According to PBEsol on HSE06 geometries, the silicon–fluorine complex (Si_Ga–F_i) in indium gallium zinc oxide (No. 10) (Ga and Zn ordered in rows, charge +1, spin 1/2, about C1 symmetry, nucleus: Si with 4 O at 1.64 to 1.68 Å, part of the defect, 4.23 Å from the atom with the most spin) (remark: a lower, rearranged state exists; the isotropic part lacks core polarization) has an isotropic hyperfine constant a(²⁹Si) of 0.25 MHz and an anisotropic part b of the silicon-29 hyperfine interaction (where A∥ = a + 2b) of -0.14 MHz.
At the r²SCAN on HSE06 geometries level, the nitrogen–vacancy complex (N_C–V_C) in 3C-carborundum (No. 216) (3C polytype, charge 0, spin 1/2, about Cs symmetry, nucleus: Si with 2 C at 2.01 to 2.02 Å and 3 Si at 2.37 to 2.64 Å, 2.63 Å from the atom with the most spin) (remark: the isotropic part lacks core polarization) shows an isotropic hyperfine constant a(²⁹Si) of 84.1 MHz and an anisotropic part b of the silicon-29 hyperfine interaction (where A∥ = a + 2b) of -8.27 MHz.
According to PBEsol on HSE06 geometries, silver at a substitutional site (Ag_Si) in elemental silicon-I (charge 0, spin 1/2, about Cs symmetry, nucleus: Si with 4 Si at 2.35 to 2.36 Å, 6.71 Å from the atom with the most spin, mean of 2 alike) (remark: not the lowest state that a search found; not HSE06's ground state; may be spin-contaminated; sensitive to the k-mesh; rough, as it's sensitive to the k-mesh; the isotropic part lacks core polarization) has an isotropic hyperfine constant a(²⁹Si) of -16.8 MHz and an anisotropic part b of the silicon-29 hyperfine interaction (where A∥ = a + 2b) of -3.21 MHz.
At the PBEsol on HSE06 geometries level, Al on Si's site in alpha-quartz SiO2 (P3221) (charge +1, spin 1, about C2 symmetry, nucleus: Si with 4 O at 1.60 to 1.63 Å, 3.87 Å from the atom with the most spin, mean of 2 alike) (remark: HSE06, which gave the structure, may spread the hole too far; the isotropic part lacks core polarization) shows an isotropic hyperfine constant a(²⁹Si) of 2.37 MHz and an anisotropic part b of the silicon-29 hyperfine interaction (where A∥ = a + 2b) of -0.20 MHz.
At the PBEsol on HSE06 geometries level, a titanium-for-silicon substitution (Ti_Si) in disilicon dinitride oxide (No. 36) (charge -2, spin 1, about C1 symmetry, nucleus: Si with 1 O at 1.64 Å and 3 N at 1.65 to 1.75 Å, 3.07 Å from the atom with the most spin) (remark: this charge is never the stable one; the ground state is unsure; the isotropic part lacks core polarization) shows an isotropic hyperfine constant a(²⁹Si) of -34.2 MHz and an anisotropic part b of the silicon-29 hyperfine interaction (where A∥ = a + 2b) of -0.73 MHz.
According to PBEsol on HSE06 geometries, the carbon–carbon complex (C_Si–C_Si) in beta-trisilicon tetranitride (No. 176) (charge -1, spin 1/2, about C1 symmetry, nucleus: Si with 4 N at 1.73 to 1.78 Å, 2.99 Å from the atom with the most spin) (remark: this charge is never the stable one; the isotropic part lacks core polarization) has an isotropic hyperfine constant a(²⁹Si) of -46.8 MHz and an anisotropic part b of the silicon-29 hyperfine interaction (where A∥ = a + 2b) of -2.72 MHz.
At the r²SCAN on HSE06 geometries level, interstitial Si in zinc-blende SiGe (F-43m) (an ordered alloy, charge -1, spin 1/2, about C1 symmetry, nucleus: Si with 4 Si at 2.35 to 2.46 Å and 1 Ge at 2.53 Å, part of the defect, 2.53 Å from the atom with the most spin) (remark: the state is in doubt; probably depends on the cell's size; the isotropic part lacks core polarization) shows an isotropic hyperfine constant a(²⁹Si) of 26.6 MHz and an anisotropic part b of the silicon-29 hyperfine interaction (where A∥ = a + 2b) of 0.90 MHz.